Formula	Space group	Method	Ce spin moment [μ_B]
Bi4Pd3Ce3	I-43d	AM05	0.00